DFT results

| Compound | Symmetry | Method | Result |
|---|---|---|---|
| Sr3AuSn3Bi2 | P-62m | r²SCAN+rVV10 | states at Fermi level with spin-orbit coupling 0.50 per eV per atom |
| orthorhombic BeHI | Cmc21 | r²SCAN+rVV10 | field gradient Vzz (Be) -0.34 ×10²¹ V/m²; field gradient's asymmetry (Be) 0.72; quadrupole coupling size (Be) 0.437 MHz; highest NQR line (Be) 0.236 MHz; field gradient Vzz (H) 1.54 ×10²¹ V/m²; field gradient's asymmetry (H) 0.29 |
| tetragonal Hf8Pd3Cu | P4/mmm | r2SCAN meta-GGA | interband ε2 (0.5 eV) 47; interband ε2 (0.75 eV) 38; interband ε2 (1 eV) 29; interband ε2 (1.25 eV) 29; interband ε2 (1.5 eV) 24; interband ε2 (2 eV) 26 |
| triclinic CaSc2MoO6 | P1 | r²SCAN+U | Neel temperature 8.0 K; mean field temperature 10 K; Curie Weiss temperature -4.6 K; magnon bandwidth 3.1 meV; fastest magnon speed 1.3 km/s; slowest magnon speed 0.90 km/s |
| trigonal Sc2Rh3Sn | P-3m1 | r2SCAN meta-GGA | plasma frequency 3.18 eV; rms Fermi velocity 3.34 ×10⁵ m/s; resistivity times mean free path 17.8 ×10⁻¹⁶ Ω m²; lowest plasma frequency 3.14 eV; highest plasma frequency 3.20 eV; resistivity times mean free path along best axis 17.6 ×10⁻¹⁶ Ω m² |
| trigonal Ag2MnF6 | P-3 | r²SCAN+U shifted to the HSE06 gap | refractive index at 589 nm (across c) 2.06; refractive index at 589 nm (along c) 2.09 |
| ZnGeAsP | I212121 | r2SCAN meta-GGA | bulk modulus 77 GPa |
| cubic SrPd3Rh4O12 | Im-3 | HSE06 hybrid DFT | calculated gap of one spin 2.14 eV |
| cubic ReAl12 | Im-3 | r2SCAN meta-GGA | reflectance (450 nm) 68 %; reflectance (550 nm) 70 %; reflectance (633 nm) 71 %; reflectance (650 nm) 71 % |
| Mg14CrBi | Amm2 | r2SCAN meta-GGA | states at the Fermi level 0.36 per eV per atom |
| rhombohedral Cs4SmTb3Se8 | R-3m | r²SCAN+rVV10 | hole mass (in the ab plane) 0.52 m_e; hole mass (along c) 3.7 m_e |
| monoclinic CuVO(SeO3)2 | P21/c | r²SCAN+rVV10 | quadrupole coupling size (V) 3.04 MHz; highest NQR line (V) 0.649 MHz |
| monoclinic C10H16Br6In2P2 | Pm | r²SCAN+rVV10 | shear modulus 4.0 GPa; Young's modulus 10.5 GPa; Poisson ratio 0.31; density 2.60 g/cm³; hydrostatic bulk modulus 9.2 GPa; universal anisotropy index 1.1 |
| orthorhombic Y3Ag2Si3 | Cmcm | r2SCAN meta-GGA | nearest neighbours (Si–Si) 2.38 Å; nearest neighbours (Ag–Si) 2.58 Å; nearest neighbours (Y–Si) 2.94 Å |
| InIr3Te5 | P2/m | r2SCAN meta-GGA | volume 23.6 Å³/atom |
| C6H8CuN6O8 | P21/c | r²SCAN+rVV10 | mean electron effective mass 38.00 m_e |